Simulation summary

With WC, we obtain for Fe at the Ga position in hexagonal GaP (1 of 18 replaced) (remark: doubtful: the moment doesn't fit the electron count, so bands are partly filled on this k-mesh) a net spin magnetic moment per cell of 4.342 μB and a largest atomic spin magnetic moment of 3.056 μB.
Calculations on the (100) surface of NaAg2AsO4 (space group I-42m) (9.9 Å film) with r²SCAN yield a computed lowest direct band-gap energy E_dir of 1.019 eV.
With r²SCAN, we obtain for P substituting for O (4-fold site) in BaO2F (space group R3m) (1 in 16) a mean dopant–nearest-neighbour distance of 1.492 Å and a ΔV/V (per-atom volumes) of 6.094 %.
Calculations on Sc at the Nb position in yttrium niobium silicide YNbSi (space group P4/nmm, tetragonal) (1 of 8 replaced) with PET-OMat-S (machine-learned potential) yield a substitution energy of 0.16 eV.
Calculations on a (111) slab of Mg6Si2N (space group Fm-3m, cubic) (14.6 Å thick film) with GGA-PBEsol yield a WF of 3.91 eV.
With HSE, we obtain for the (010) surface of Pb4SnSTe4 (space group Cm) (4.6 Å film) a conduction band minimum below the vacuum level of 3.36 eV.
Calculations on a neutral Rh-site vacancy in Fe-Rh-Pd-Zn compound FeRhPdZn (space group F-43m, cubic) (32-atom cell, μi = μi(pure element)) with PET-OMat-S (machine-learned potential) yield a formation energy of 1.45 eV.
Calculations on an isolated sheet of ordered PtS0.5Se1.5 with HISS yield a conduction band minimum below the vacuum level of 4.13 eV.
With HSE12s, we obtain for a (100)-cut slab of Hf-V-Ga compound HfVGa (slab thickness of about 9 Å, indexed in the ordered cell, Ga atoms nearest the surface replaced with In) a WF of 4.13 eV.
With rVV10, we obtain for neutral antisite S on the Sn sublattice (next to 2 S and 4 Se) in Sn2ZrSSe5 (space group Cm, monoclinic) (27-atom cell, μi = μi(pure element)) a formation energy of 1.84 eV.
With PET-MAD-S 1.6 (machine-learned potential), we obtain for a (100) slab of AgBaSeF (space group P4/nmm, tetragonal) (4.3 Å thick film) a surface energy of 0.60 J/m^2.
With r²SCAN, we obtain for the magnesium palladium nickel oxide MgPdNiO4 (space group Imma, orthorhombic) a density of states N(E) averaged over approximately EF ± 0.4 eV of 0.205 states/eV per atom, a degree of spin polarisation around EF of 28.48 % and a largest atomic spin magnetic moment of 1.654 μB.